Computed values

- InN8Sc3Y4 (R3m), neutral scandium vacancy (VSc) (site 3 of 3), simulation box of 48 atoms: r²SCAN+rVV10 (remark: doubtful: the moment doesn't fit the electron count, so bands are partly filled on this k-mesh) net spin moment of the cell 2.625 μB, largest spin moment on one atom 0.343 μB
- Ag3PSe4 (Pmn21), chromium dopant on a silver site (CrAg) (site 2 of 2), 1/12 substitution: DFT-r2SCAN net spin moment of the cell 5 μB, largest spin moment on one atom 3.952 μB
- Mg3BN3 (P63/mmc), Cr substituting for Mg (4-fold site), 1 in 18: DFT-r2SCAN net spin moment of the cell 4 μB
- Li3NbO4 (I-43m), Al substituting for Nb, 1 in 4: DFT-r2SCAN net spin moment of the cell 2 μB, largest spin moment on one atom 0.557 μB
- wurtzite-stannite Ag2HgSe4Sn, tellurium dopant on a silver site (TeAg), 1/8 substitution: DFT (LDA) (remark: doubtful: the moment doesn't fit the electron count, so bands are partly filled on this k-mesh) net spin moment of the cell 0.861 μB, largest spin moment on one atom 0.503 μB
- IrRh7 (Fm-3m), cobalt dopant on an iridium site (CoIr), 1/4 substitution: DFT-PBEsol (remark: doubtful) net spin moment of the cell 1.866 μB
- α-quartz SiO2 (P3221), Na substituting for Si, 11.1% Na: DFT-PBEsol (remark: doubtful: the cells may differ in a second way, such as a distortion that only some of them made, so their differences needn't come from the stated change) net spin moment of the cell 1 μB, largest spin moment on one atom 0.379 μB
- FSeY (P4/nmm), neutral selenium vacancy (VSe), simulation box of 24 atoms: DFT (LDA) (remark: doubtful) net spin moment of the cell 0.222 μB, largest spin moment on one atom 0.052 μB
- Na4NiO6Te (P-1), neutral oxygen vacancy (VO) (site 3 of 6), simulation box of 48 atoms: DFT-r2SCAN net spin moment of the cell 8 μB, largest spin moment on one atom 1.666 μB
- AsBr5Cs2 (I4mm), neutral bromine vacancy (VBr) (site 1 of 2), simulation box of 32 atoms: DFT (LDA) net spin moment of the cell 1 μB, largest spin moment on one atom 0.876 μB
- Ga5In3Se8 (P3m1), lead dopant on a gallium site (PbGa) (site 4 of 5), 1/15 substitution: DFT (LDA) (remark: doubtful) net spin moment of the cell 0.319 μB, largest spin moment on one atom 0.074 μB
- CaLu2O4 (Fd-3m), neutral lutetium vacancy (VLu), simulation box of 28 atoms: DFT (LDA) net spin moment of the cell 3 μB, largest spin moment on one atom 0.335 μB
- Al3As3In2P2 (C2), neutral native phosphorus interstitial (P_{i}), simulation box of 30 atoms: DFT-PBEsol (remark: doubtful) net spin moment of the cell 0.311 μB, largest spin moment on one atom 0.046 μB
- Ge2O8TaY (I-4), neutral lithium interstitial defect (Li_{i}), simulation box of 24 atoms: PBEsol+SOC net spin moment of the cell 0.967 μB, largest spin moment on one atom 0.326 μB, largest orbital moment on one atom, in size 0.088 μB
- Cu4Ni5 (I4/mmm), neutral copper-on-nickel antisite (CuNi) (next to 6 Cu and 6 Ni), simulation box of 27 atoms: DFT-r2SCAN (remark: doubtful) net spin moment of the cell 7.173 μB
- AuRbTe (P63/mmc), arsenic dopant on a tellurium site (AsTe), 1/8 substitution: DFT-PBEsol (remark: doubtful) net spin moment of the cell 0.325 μB, largest spin moment on one atom 0.029 μB